| Crystal | Space group | Functional | Result |
|---|---|---|---|
| orthorhombic Sn$_{2}$Pd$_{3}$Ni$_{3}$ | Pmmm | r²SCAN | plasma frequency 1.63 eV; rms Fermi velocity 1.89 ×10⁵ m/s; resistivity times mean free path 40.2 ×10⁻¹⁶ Ω m²; lowest plasma frequency 1.58 eV; highest plasma frequency 1.73 eV; resistivity times mean free path along best axis 34.3 ×10⁻¹⁶ Ω m² |
| tetragonal Cu$_{4}$Pt | I4/m | r²SCAN | plasma frequency 6.68 eV; rms Fermi velocity 8.39 ×10⁵ m/s; resistivity times mean free path 9.47 ×10⁻¹⁶ Ω m²; lowest plasma frequency 6.54 eV; highest plasma frequency 6.75 eV; resistivity times mean free path along best axis 9.23 ×10⁻¹⁶ Ω m² |
| CsCl-type AuMg | - | r²SCAN | plasma frequency 9.07 eV; rms Fermi velocity 14.5 ×10⁵ m/s; resistivity times mean free path 8.73 ×10⁻¹⁶ Ω m² |
| monoclinic PdCo$_{5}$ | C2/m | r²SCAN | plasma frequency 6.52 eV; rms Fermi velocity 4.93 ×10⁵ m/s; resistivity times mean free path 7.99 ×10⁻¹⁶ Ω m²; lowest plasma frequency 6.18 eV; highest plasma frequency 7.01 eV; resistivity times mean free path along best axis 6.18 ×10⁻¹⁶ Ω m² |
| tetragonal PbPd$_{2}$Tm$_{2}$ | P4/mbm | r²SCAN | plasma frequency 4.52 eV; rms Fermi velocity 5.89 ×10⁵ m/s; resistivity times mean free path 15.5 ×10⁻¹⁶ Ω m²; lowest plasma frequency 3.84 eV; highest plasma frequency 5.63 eV; resistivity times mean free path along best axis 11.6 ×10⁻¹⁶ Ω m² |
| tetragonal RuYLa$_{2}$Ca | P4/mmm | r²SCAN | plasma frequency 3.09 eV; rms Fermi velocity 3.57 ×10⁵ m/s; resistivity times mean free path 20.3 ×10⁻¹⁶ Ω m²; lowest plasma frequency 3.00 eV; highest plasma frequency 3.14 eV; resistivity times mean free path along best axis 20.0 ×10⁻¹⁶ Ω m² |
| Cu2AgZn | Pmmn | r²SCAN | plasma frequency 8.33 eV; rms Fermi velocity 11.7 ×10⁵ m/s; resistivity times mean free path 8.59 ×10⁻¹⁶ Ω m²; lowest plasma frequency 7.76 eV; highest plasma frequency 9.34 eV; resistivity times mean free path along best axis 6.96 ×10⁻¹⁶ Ω m² |
| tetragonal AuPd$_{6}$Zr | P4/mmm | r²SCAN | plasma frequency 4.33 eV; rms Fermi velocity 4.48 ×10⁵ m/s; resistivity times mean free path 13.9 ×10⁻¹⁶ Ω m²; lowest plasma frequency 3.90 eV; highest plasma frequency 4.53 eV; resistivity times mean free path along best axis 12.7 ×10⁻¹⁶ Ω m² |